| compound | case | theory | remark | net growth per cycle (GPC) of Ir at 100 °C [atoms/nm²] | net growth per cycle (GPC) of Ir at 200 °C [atoms/nm²] | net growth per cycle (GPC) of Ir at 300 °C [atoms/nm²] | net growth per cycle (GPC) of Ir at 400 °C [atoms/nm²] |
|---|---|---|---|---|---|---|---|
| thermal ALD cycle IrF6/purge/NH3/purge/H2/purge for Ir growth on Ir(111) | doses: 10 Pa for 2 s then 100 Pa for 10 s then 100 Pa for 10 s, with 5 s purges | a mean-field microkinetic model on rev-vdW-DF2 (worse than guessing on published processes) | this model missed its lab check; whether it grows is reversed if a metal atom can join or leave the film with one halogen; no growth of Ir; that may be false, as this functional puts deposition too far uphill | 0.00 | 0.00 | 0.00 | 0.0093 |